Calculated properties

Compound; System; Functional; Remark; Energy from the valence band maximum to the vacuum level (average of both surfaces) [eV]; χ (mean of both faces) [eV]
substrate-free HfO2 film 8 cation layers thick, cut parallel to the (-101) plane of the monoclinic P21/c crystal; with 5 H2O taken up on each face per 35 Å² cell; r2SCAN+rVV10; "not checked against measurements; some molecules are loosely bound and turn easily; sensitive to the arrangement of H; the k-mesh can miss a band edge"; 5.97; 1.33